Simulation summary

With r²SCAN, we obtain for F at the (20-21)[1-210] symmetric tilt grain boundary in hcp Ru (substituting for Ru 1.4 Å from the boundary plane, one solute atom per 0.72 nm²) (remark: this method missed its lab check) a segregation energy from a substitutional site in bulk Ru (negative if bound) of -0.39 eV.